Calculated properties

We ran HSE06@PBE on Al$_6$PAs$_5$ (Cm) and found that its theoretical widest band gap in the vicinity of the Fermi level is 2.058 eV and its theoretical E$_{gap}$ (HOMO-LUMO) is 2.058 eV. We ran HSEsol on the (001) surface of HfTiO4 (P2/c) (5.0 Å film) and found that its theoretical direct gap E$_g$,dir is 4.458 eV. We ran DFT-PBEsol on ordered Ta$_{0.25}$Nb$_{0.75}$AsP (Cm) and found that its volume per atom is 16.7 Å³ per atom. When Ga$_4$Al$_2$P$_3$Sb$_2$As (Cm) is calculated with DFT-PBE, the reciprocal of the direction-averaged inverse hole effective mass is 0.144 m0 and the energy of mixing ΔE$_{mix}$ (reference states: Ga$_4$Al$_2$P$_3$As$_3$ and Ga$_4$Al$_2$P$_3$Sb$_3$, both in space group Cm) is 1.676 meV atom⁻¹. When the neutral nitrogen vacancy (next to 3 W and 2 Zr) in ZrWN$_2$ (P$\bar{6}$m2) (32-atom supercell, referenced to the pure elements) is calculated with PET-OMat-S (machine-learned potential), the formation enthalpy is 2.40 eV. We ran DFT-r2SCAN on FeSi-type chromium monosilicide and found that its electronic density of states near the Fermi level (within about 0.4 eV) is 0.918 states/eV per atom. When the (001) surface plane of Ta$_3$GeSi$_5$ (C2) (13.2 Å thick layer) is calculated with PET-MAD-S 1.6 (machine-learned potential), the E$_{surf}$ is 2.30 J/m2. We ran DFT-PBEsol on Al$_6$As$_3$SbP$_2$ (Cm) and found that its ΔH$_f$ is -0.41 eV atom⁻¹. We ran WC on the (11-20) surface of MgHgZn2O4 (P3m1) (5.0 Å film) and found that its ionization potential (IP) is 5.18 eV. We ran DFT-PBEsol on the (001) surface plane of rock-salt strontium monoxide (10.3 Å thick layer) and found that its electron affinity (EA) is 1.10 eV. In the lab, SrO (Fm-3m) shows an electron affinity of 1 eV. We ran DFT-PBE on the (11$\bar{2}$0) surface plane of Mg$_2$Sn$_2$As$_3$ (R3m) (6.1 Å thick layer) and found that its electronic density of states near the Fermi level (within about 0.2 eV) is 0.266 states/eV per atom. We ran HSEsol on the (100) surface plane of Hg$_2$ZnSeTe$_2$ (Imm2) (8.8 Å thick layer) and found that its electron affinity (EA) is 4.19 eV. When the (110) surface plane of ordered Mg$_{0.75}$Zn$_{0.25}$O (P4/mmm) (4.3 Å thick layer) is calculated with rigid-ion Morse (force field), the E$_{surf}$ is 1.07 J/m2. We ran DFT-PBE on the PtRuRe₂Si₂ (100) surface (Pmn2₁) (3.9 Å thin film) (remark: doubtful: it includes the strain energy of another functional's geometry) and found that its E$_{surf}$ is 2.06 J/m2. When a neutral C interstitial in Ti3CN2 (P-3m1) (24-atom cell) is calculated with DFT-PBEsol, the electronic density of states near the Fermi level (within about 0.4 eV) is 0.359 states/eV per atom. When a freestanding sheet of ordered In$_{0.5}$Ga$_{0.5}$Se (Cm) (1-layer slab) is calculated with r2SCAN+D3(BJ) (remark: doubtful), the ionization potential (IP) is 5.51 eV.